DFT results

hybrid DFT (HSE06) gives the (0 1 0) surface plane of cesium thallium arsenide Cs₂TlAs (P2₁/m) (thickness t = 9.9 Å) a γ_surf of 0.16 J m⁻². DFT-PBEsol predicts that the (1 1 0) surface plane of intermetallic YPtGa₄ (Cmcm) (thickness t = 4.1 Å) has a work function φ of 4.01 eV. HSE12 predicts that the (0 0 1) surface plane of CrAsSe (P2₁3) (thickness t = 12.1 Å) has a magnetic moment per atom of 1.00 μB/atom. DFT-PBEsol predicts that the barium copper aluminum silicide BaCuAlSi₂ (I-4m2) has a bulk modulus of 79 GPa. r²SCAN+SOC predicts that the (0 1 0) surface plane of hafnium rhodium silicide HfRhSi (Pnma) (thickness t = 7.8 Å) has a γ_surf of 2.60 J m⁻². DFT (r2SCAN) predicts that intermetallic Y₅Ir₂Pb (Fmmm) has an electronic density of states near the Fermi level (within about 0.4 eV) of 0.883 states/eV per atom. DFT (r2SCAN) predicts that the neutral bromine vacancy (site 2 of 2) in sodium lead manganese bromide Na₂PbMnBr₆ (R3) (simulation box of 30 atoms) has a maximum spin magnetic moment on a single atom of 4.604 Bohr magnetons. hybrid DFT (HSE06) predicts that a sheet of Cr₂Se₂ClI (Pmm2) (2-layer-thick film) has a calculated energy gap of 0.49 eV. DFT (r2SCAN) predicts that the (1 1 0) surface plane of intermetallic Mg₃Au₄Zn (P4/mmm) (thickness t = 9.2 Å) has an average distance from each atom to its closest neighbor of 2.752 angstrom, a slab thickness d between the centres of the outermost atoms of 7.054 angstrom and a shortest interatomic distance of 2.703 angstrom. DFT (r2SCAN) gives neutral copper at an interstitial site in Si₄C (Imm2) (30-atom supercell, C-rich conditions) a formation energy E_f of 1.77 eV. DFT-PBEsol gives a (100) film of CaMn₂NP (thickness ≈ 7 Å, indices referred to the ordered cell, Zn substituted for the outermost Mn) a magnetic moment per atom of 0.15 μB/atom. DFT-PBEsol predicts that the (0 0 1) surface plane of cubic CaZrF₆ (Fm-3m) (thickness t = 12.8 Å) has an EA of 2.82 eV.